{"compound": "SiO2/Nb3Ni interface", "method": "DFT (r2SCAN)", "remark": "a learned potential made the glass", "effective work function [eV]": 3.981, "work function of the parted electrode [eV]": 4.058}
{"compound": "ZrO2/crystalline HfN interface, interfacial oxygen 2 nm⁻²", "method": "DFT (r2SCAN)", "remark": "a learned potential made the glass; this method failed its lab check", "effective work function [eV]": 3.469}
{"compound": "HfO2/crystalline MoWC2 interface, interfacial oxygen 4.5 nm⁻²", "method": "DFT (r2SCAN)", "remark": "a learned potential made the glass; this method failed its lab check", "effective work function [eV]": 4.328}
{"compound": "ZrO2/largely disordered Ir3Ba interface, interfacial oxygen 7 nm⁻²", "method": "DFT (r2SCAN)", "remark": "a learned potential made the glass; this method failed its lab check", "effective work function [eV]": 4.501}
{"compound": "ZrO2/crystalline Ir3Ta interface, interfacial oxygen 2 nm⁻²", "method": "DFT (r2SCAN)", "remark": "a learned potential made the glass; this method failed its lab check", "effective work function [eV]": 4.834}
{"compound": "Al2O3/Pt3W interface", "method": "DFT (r2SCAN)", "remark": "a learned potential made the glass; this method failed a lab check: effective work function on HfO₂", "effective work function [eV]": 5.109}
{"compound": "HfO2/crystalline TiZrN2 interface, interfacial oxygen 2 nm⁻²", "method": "DFT (r2SCAN)", "remark": "a learned potential made the glass; this method failed its lab check", "effective work function [eV]": 4.035}
{"compound": "HfSiO4/MgPt interface", "method": "DFT (r2SCAN)", "remark": "a learned potential made the glass; this method failed a lab check: effective work function on HfO₂", "effective work function [eV]": 3.826}